DFT results

Formula  Case  Method  Remark  Result
reaction RhCp(CO)2* → Rh(CO)2* + (Cp)* on Rh(211) precovered with 11.2 H per nm²  1.78 nm² of surface per periodic cell  RPBE//rev-vdW-DF2  only an estimate, as no saddle converged  apparent activation barrier, referenced to the gas-phase reactant -0.75 eV
the reaction (CH3)3CNH2* → CH3C(CH2)(CH3)NH2* + H* on Ru(0001) precovered with 1.9 (MeCp) per nm²  1.59 nm² cell  optB88-vdW//rev-vdW-DF2  the same calculation in rev-vdW-DF2 missed its lab check on clean surfaces' barriers; any barrier to entering the layer is left out  apparent activation barrier, referenced to the gas-phase reactant -0.41 eV
the reaction CoCp(CO)2* → Co(cyclo[CCHCHCHCH])(CO)2* + H* on Co/Si-terminated CoSi(100) precovered with 5.1 CH3 per nm²  1.56 nm² cell  RPBE//rev-vdW-DF2  -  apparent activation barrier, referenced to the gas-phase reactant 0.66 eV; coverage-induced shift of the transition-state energy from its clean-surface value, both relative to the gas phase 1.12 eV
surface reaction Si2H6* → SiH3SiH2* + H* over Ir(211) in the presence of 1.6 adsorbed acac groups per nm²  1.82 nm² cell, acac: acetylacetonate  RPBE//rev-vdW-DF2  the layer has a lower arrangement that the search missed; the search may have missed a lower arrangement of the layer; the saddle is mainly another motion than the bond's breaking; a reactant or product has no intact minimum  apparent activation barrier, referenced to the gas-phase reactant 0.48 eV